First-principles data

TiPtCu4 in F-43m, +4.5% shear strain between [110] and [001]
functional: r2SCAN
electronic density of states near the Fermi level (within about 0.2 eV): 0.350 states/eV per atom
strain energy per atom: 5.382 meV per atom
shear stress σ_s: 3.230 GPa

Ni₃Sn in #139
functional: PBEsol
electronic density of states near the Fermi level (within about 0.4 eV): 0.933 states/eV per atom